Simulation summary

wurtzite GaN in P63mc, interstitial Cl, charge +1 by HSE06 -> nearest-neighbor Cl–N distance 1.66 Å, nearest-neighbor Cl–Ga distance 2.19 Å, distance between Cl and its 2nd closest neighboring Ga atom 2.32 Å, distance between Cl and its 2nd closest neighboring N atom 2.35 Å